Calculated properties

r2SCAN run on tetragonal PdCu3Au4 (103) surface [P4/mmm] finished: WF = 4.95 eV
the study of adsorption in HSE06 (starting from r²SCAN's structures) run on cubic Al8SbAs7 (110) surface [F-43m] finished: O adsorption energy (HSE06) = -0.12 eV, S adsorption energy (HSE06) = -0.21 eV, E_ads(O) − E_ads(S) (HSE06) = 0.09 eV